With HSE06, we obtain for KCaI₂Br (space group P1) a computed band gap of 5.18 eV.

With PET-MAD-S 1.6 (machine-learned potential), we obtain for Ga2Al3As3Sb2 (space group Imm2) a formation energy of -0.39 eV per atom.

Calculations on Zn₄STe₃ (space group C2/m) with r2SCAN yield a volume of 22.0 Å³ per atom.

With AM05+U, we obtain for Eu4Pt (space group P2/m) a density of states within about 0.2 eV of the Fermi level of 0.707 states/eV per atom, a spin polarisation near the Fermi level of 23.32 % and a largest spin moment on one atom of 6.831 μB.

With r2SCAN, we obtain for zirconium telluride (ZrTe) (space group I4₁md) a density of 7.468 g/cm³, a mean distance to the nearest neighbour of 2.925 Å, a lattice constant a of 3.830 Å, a lattice constant c of 13.27 Å and a mean distance from the Zr site to its 6 nearest neighbours of 2.925 Å.

Calculations on Ca2LaY (space group P4mm) with PBEsol (remark: without LO-TO splitting) yield a highest zone-center phonon frequency of 163 cm⁻¹.

With LDA, we obtain for ZrMoRu intermetallic (space group I4mm) (remark: doubtful: it includes the strain energy of another functional's geometry) a formation energy of -0.07 eV per atom.

With rVV10, we obtain for manganese sulfide (MnS₂) (space group R-3m) ((0001)-plane biaxial strain: +3.6%, cell clamped out of plane) a net magnetic moment of 1.00 μB per atom.